Calculated properties

We ran r2SCAN on HSE06 geometries on Mn$_{Ga}$-v$_{Ga}$ in Ga1 N1 (charge 0, spin 5/2, about Cs symmetry, nucleus: Ga with 4 N at 1.93 to 1.95 Å, 4.51 Å from the atom with the most spin, mean of 2 alike) (remark: may be spin-contaminated; the isotropic part lacks core polarization; in a test radical the isotropic part was over 25% off the all-electron value) and found that its isotropic hf interaction constant a of ⁶⁹Ga is -20.2 MHz and its anisotropic part (A∥ − a$_{iso}$)/2 of the ⁶⁹Ga hyperfine interaction is -0.10 MHz. When the Sr$_{Ga}$ defect in β-Ga$_{2}$O$_{3}$ (C2/m, no. 12) (charge 0, spin 1/2, on the Ga site with 6 O at a mean 2.00 Å, about C1 symmetry, nucleus: Ga with 4 O at 1.82 to 1.86 Å, 2.92 Å from the atom with the most spin) is calculated with r2SCAN on HSE06 geometries (remark: a lower, rearranged state exists; the isotropic part lacks core polarization; in a test radical the isotropic part was over 25% off the all-electron value), the isotropic hf interaction constant a of ⁶⁹Ga is -38.5 MHz and the anisotropic part (A∥ − a$_{iso}$)/2 of the ⁶⁹Ga hyperfine interaction is -0.81 MHz. We ran DFT-HSE06 on Ga$_{Si}$-Mg$_{Si}$ in 4H-SiC (4H polytype, charge 0, spin 3/2, on the hexagonal site of Si and the quasi-cubic site of Si, about Cs symmetry, nucleus: Ga with 4 C at 1.99 Å, part of the defect, 1.99 Å from the atom with the most spin) (remark: the isotropic part lacks core polarization) and found that its isotropic hf interaction constant a of ⁶⁹Ga is -32.9 MHz and its anisotropic part (A∥ − a$_{iso}$)/2 of the ⁶⁹Ga hyperfine interaction is 2.79 MHz. We ran DD-PBE0 on HSE06 geometries on Sn$_{Ga}$-v$_{As}$ in As1 Ga1 (charge +1, spin 1/2, about Cs symmetry, nucleus: Ga with 4 As at 2.45 to 2.46 Å, 7.85 Å from the atom with the most spin) (remark: this charge is never the stable one; the isotropic part lacks core polarization) and found that its isotropic hf interaction constant a of ⁶⁹Ga is 98.8 MHz and its anisotropic part (A∥ − a$_{iso}$)/2 of the ⁶⁹Ga hyperfine interaction is 5.77 MHz. When O$_{P}$-Te$_{P}$ in Ga1 P1 (charge +1, spin 1/2, about C1 symmetry, nucleus: Ga with 4 P at 2.36 Å, 3.87 Å from the atom with the most spin, the higher in isotropic coupling's size of 2 such) is calculated with DFT-HSE06 (remark: this charge is never the stable one; the isotropic part lacks core polarization), the isotropic hf interaction constant a of ⁶⁹Ga is 110 MHz and the anisotropic part (A∥ − a$_{iso}$)/2 of the ⁶⁹Ga hyperfine interaction is 5.16 MHz.